[r2SCAN meta-GGA] chalcopyrite copper thiogallate, Li incorporated on the Cu sublattice, 1 out of 10: substitutional energy = -1.88 eV
[PET-OMAD-S (machine-learned potential)] pentaniobium trisilicide (Nb5Si3) (space group Fmmm), Ti incorporated on the Nb sublattice (11-fold site), 1 out of 20: substitutional energy = -0.22 eV
[r2SCAN+rVV10] SC16 gallium monoarsenide (space group Pa-3), Br incorporated on the As sublattice, 1 out of 16 (remark: doubtful: it includes the strain energy of another functional's geometry): substitutional energy = 0.46 eV
[r2SCAN meta-GGA] Mn3SnC (manganese tin carbide) (space group Pm-3m), N incorporated on the C sublattice, 1 out of 7 (remark: doubtful): substitutional energy = -0.95 eV
[HSE06 hybrid DFT] B-type scandium sesquioxide (space group C2/m), Au incorporated on the Sc sublattice (site 2 of 3), 1 out of 12: substitutional energy = 9.93 eV
[rVV10] In3GaSe2S2 (space group Pm), P substituting for S (site 1 of 4), 1 in 8: substitutional energy = 1.64 eV
[HSE06 hybrid DFT] B2Mn6Si (space group Immm), Ni incorporated on the Mn sublattice (3-fold site), 1 out of 24 (remark: doubtful: it includes the strain energy of another functional's geometry): substitutional energy = -21.45 eV
[GAM] InGa2AlP4 (indium gallium aluminum phosphide) (space group P3m1), Tl incorporated on the In sublattice, 1 out of 4: substitutional energy = 1.10 eV
[DFT (PBEsol)] BaPtSi3 (space group I4mm), Ag substituting for Pt, 1 in 5: substitutional energy = 1.99 eV
[DFT (PBEsol)] manganese mononitride (MnN) (space group I4/mmm), Au incorporated on the Mn sublattice, 1 out of 16: substitutional energy = 5.54 eV
[r2SCAN meta-GGA] kesterite-type copper zinc tin selenide, Sb incorporated on the Cu sublattice (site 1 of 2), 1 out of 8 (remark: doubtful): substitutional energy = 2.84 eV
[r2SCAN+D3(BJ)] dimagnesium titanate (Mg2TiO4) (space group Pbam), Bi incorporated on the Ti sublattice, 1 out of 4: substitutional energy = 8.16 eV